Calculated properties

LDA+U gives the (10-10) surface of U3O8 [P-62m] (5.9 Å film) a total magnetic moment per atom of 0.18 μB/atom.